Calculated properties

When Al4InPSb4 (R3m) is calculated with MACE-MPA-0 (machine-learned potential), the lowest zone-center optical phonon frequency (negative if imaginary) is 31.06 cm⁻¹. When Ge7C (P-43m) is calculated with DFT-LDA, the lowest zone-center optical phonon frequency (negative if imaginary) is 88.87 cm⁻¹. We ran MACE-MPA-0 (machine-learned potential) on SnSr2GeO6 (C2/m) and found that its lowest zone-center optical phonon frequency (negative if imaginary) is 64.67 cm⁻¹. When InVTiC (P63mc) is calculated with HSE06 hybrid DFT, the lowest zone-center optical phonon frequency (negative if imaginary) is 67.88 cm⁻¹. When Ni5Sn (P-62m) is calculated with DFT (PBEsol), the lowest zone-center optical phonon frequency (negative if imaginary) is 129.2 cm⁻¹. We ran DFT (PBEsol) on Sc4CP2 (I4/mmm) and found that its lowest zone-center optical phonon frequency (negative if imaginary) is 106.9 cm⁻¹. When Ni2PtMo6 (P-3m1) is calculated with EAM (force field), the lowest zone-center optical phonon frequency (negative if imaginary) is 24.79 cm⁻¹. We ran MACE-MPA-0 (machine-learned potential) on CoLaAs (I41md) and found that its lowest zone-center optical phonon frequency (negative if imaginary) is 59.90 cm⁻¹.